Computed values

Task: estimate the RPBE result for a Ge dangling bond (back-bonds to two Ge and one Si) near the interface of SiO2 on strain-relaxed Si0.25Ge0.75(001) (0.5 Å into the Si0.25Ge0.75 from interface 2, total charge 0, reaction: Ge-H → bare Ge + H in a nearby bond) (remark: one path at one site in one model; the same calculation in HSE06 missed its lab check).
Answer: ΔE_rxn 1.19 eV

Task: estimate the HISS result for V_O near the interface of HfO2/SiO2 on Si0.5Ge0.5(001) pseudomorphically strained to Si (0.3 Å into the Si0.5Ge0.5 from interface 1, the upper (001) face of Si0.5Ge0.5 against SiO2, total charge 0, reaction: Si-Si + HF → Si-F + H-Si) (remark: one path at one site in one model; an end point may not be fully relaxed; not checked against measurements).
Answer: ΔE_rxn -0.73 eV